Crystal & Space group & System & Method & Remark & Result \\
\hline
the reaction Al(N(CH3)2)(Cp)* → Al(N(CH3)2)* + (Cp)* on Al/Co-terminated CoAl(110) & - & - & r2SCAN+rVV10//rev-vdW-DF2 & this method puts whole depositions too far uphill; the slab's lower magnetic state isn't used & ΔE_rxn (species adsorbed separately) 0.12 eV \\
[CrF6]3- (solvent: water) & - & octahedrally coordinated, quartet spin state & B3LYP-D4/C-PCM with no outer waters & - & r(Cr–F) 1.947 angstrom \\
Al at the Σ11 (113)[1-10] symmetric tilt grain boundary in fcc Rh & - & 1.19 solute atoms per nm² & RPBE & the same calculation in r2SCAN missed its lab check & segregation energy at the most favorable segregation site, referenced to the lowest-energy bulk Rh site (negative means segregation is favorable) -0.10 eV \\
clean (110) surface of GaP & - & reaction As (adatom) + P (top layer) → As (top layer) + P (adatom) (an adatom's exchange into the top layer), periodic surface cell, 1.25 nm² & r2SCAN+rVV10 & not checked against measurements & reaction energy ΔE 0.44 eV \\
the reaction POF3* → PF3* + O* on Ru(0001) & - & - & harmonic transition-state theory on optB88-vdW//rev-vdW-DF2 & the same calculation in rev-vdW-DF2 missed its lab check on barriers & log10 of the forward rate constant in s⁻¹ at 200 °C 12.7; log10 of the forward rate constant in s⁻¹ at 300 °C 12.7; log10 of the forward rate constant in s⁻¹ at 400 °C 12.7; 300 °C reverse rate constant per site at unit coverages, log10(k/s⁻¹) 2.5; log10 of the reactive sticking coefficient at 300 °C 0.0 \\
reaction of HF with Ga(OH)2(H2O)–AsH2 (model compound for GaAs) that cleaves the Ga–As linkage in aqueous solution & - & pathway with the entering group first bound to the metal, at 1 M etchant with 3 more explicit waters & PBE0-D3(BJ)/SMD//B3LYP-D4 & this method missed its lab check; the change with temperature is unreliable; the metal has fewer neighbors than in many solids, so may react far more easily than its film; the metal may hold too few waters; ωB97M-V's barriers on metals are below measured ones & log10 of the Eyring rate constant per bond (s⁻¹) at 80 °C and 1 M etchant 2.2 \\
Ca2Ni12As7 & #174 & r2SCAN lattice parameters and atomic positions & r2SCAN with spin–orbit coupling & - & areal ballistic conductance for transport normal to the (0001) plane 0.600 ×10¹⁵ S/m²; areal ballistic conductance for transport normal to the (10-10) plane 0.302 ×10¹⁵ S/m²; areal ballistic conductance for transport normal to the (11-20) plane 0.299 ×10¹⁵ S/m²; areal ballistic conductance for transport normal to the (10-11) plane 0.558 ×10¹⁵ S/m² \\
a parallel bilayer of MoSe2 sliding from AbA BcB to AbA CaC stacking & - & under a vertical pressure of 4 GPa, sites lettered from the bottom, anions in capitals & LDA & the same calculation in r2SCAN+rVV10 missed its lab check & shear soliton width (Frenkel-Kontorova model) 2.22 nm \\